Computed values

1. Ag3Ga2InSe6 (103) surface in I-4: r2SCAN meta-GGA surface energy 0.35 J/m²
2. Sc2Ir5BeB2 in P4/mbm, (310) surface: r2SCAN meta-GGA surface energy 2.64 J/m²
3. B2 RuGa in Pm-3m, (211) surface: r2SCAN meta-GGA surface energy 2.15 J/m²
4. Cr5O16P4 (101) surface in P-1: r2SCAN+U+rVV10 (remark: may be polar) surface energy 0.97 J/m²
5. Al2AuTh (130) surface in Cmcm: r2SCAN meta-GGA surface energy 1.15 J/m²
6. Nb5Se2S2 in C2/m, (001) surface: r2SCAN meta-GGA surface energy 0.74 J/m²
7. CaNi3 (01-12) surface in R-3m: r2SCAN meta-GGA surface energy 1.51 J/m²
8. Co5Al6 in Immm, (011) surface: r2SCAN meta-GGA surface energy 2.25 J/m²
9. HoTe3 (010) surface in Cmcm: r2SCAN+D3 surface energy 0.21 J/m²
10. Ga3PdSr (110) surface in Cmcm: DFT (PBEsol) surface energy 0.98 J/m²
11. GaO3Si (101) surface in I41/a: r2SCAN meta-GGA surface energy 0.91 J/m²
12. Al2Pd13 (221) surface in P-1: r2SCAN meta-GGA surface energy 1.49 J/m²